Computed values

crystal & symmetry & method & remark & mixing energy relative to NiFe and NiMn in the P2/m structure [meV/atom] \\
\hline
Ni6Mn5Fe & C2/m & HSEsol & doubtful: it includes the strain energy of another functional's geometry & 8.245 \\